1. CaNa2S2 (space group P-3m1): PET-OMat-S+D3(BJ) (machine-learned potential) ΔEf -1.60 eV per atom
2. tetragonal NiPt2Ti (space group P4/mmm), with the lattice vectors of ZrPt2Ni: DFT (r2SCAN) lowest ω_opt(Γ) (< 0 if imaginary) 57.88 cm⁻¹